Simulation summary

When lithium indium rhodium oxide (LiInRh4O8) (space group F-43m) is calculated with r2SCAN, the phonon cutoff frequency is 631 cm^-1, the highest zone-center longitudinal optical phonon frequency is 630 cm^-1, the average phonon wavenumber is 386 cm^-1, the T_D derived from the average phonon frequency is 741 K, the maximum phonon gap is 44 cm^-1 and the zero-point vibrational energy is 71.9 meV per atom.

We ran r2SCAN+U on monoclinic LaMn7O12 (remark: has imaginary modes; may be too low, without LO-TO splitting) and found that its phonon cutoff frequency is 581 cm^-1.

We ran r2SCAN+U on Ba7Cr(BO3)6 (space group P-1) and found that its phonon cutoff frequency is 1342 cm^-1, its highest zone-center longitudinal optical phonon frequency is 1341 cm^-1, its average phonon wavenumber is 445 cm^-1, its T_D derived from the average phonon frequency is 855 K, its maximum phonon gap is 173 cm^-1 and its zero-point vibrational energy is 82.8 meV per atom.

We ran r2SCAN on SrLaON (space group R3m) and found that its phonon cutoff frequency is 509 cm^-1, its highest zone-center longitudinal optical phonon frequency is 508 cm^-1, its average phonon wavenumber is 216 cm^-1, its T_D derived from the average phonon frequency is 414 K, its maximum phonon gap is 13 cm^-1 and its zero-point vibrational energy is 40.2 meV per atom.